r2SCAN predicts that hexagonal indium monophosphide (InP) (P6$_{3}$mc, #186) (B4 structure, fully relaxed (pure) shear in the (10$\bar{1}$0)[$\bar{1}$2$\bar{1}$0] system) has a separation of the indium–phosphorus neighbours most extended by the load when sheared to 0% strain of 2.555 angstrom, a separation of the indium–phosphorus neighbours most extended by the load when sheared to 1.4% strain of 2.559 angstrom, a separation of the indium–phosphorus neighbours most extended by the load when sheared to 3.5% strain of 2.565 angstrom, a separation of the indium–phosphorus neighbours most extended by the load when sheared to 7% strain of 2.575 angstrom, a separation of the indium–phosphorus neighbours most extended by the load when sheared to 10.5% strain of 2.585 angstrom and a separation of the indium–phosphorus neighbours most extended by the load when sheared to 14% strain of 2.598 angstrom.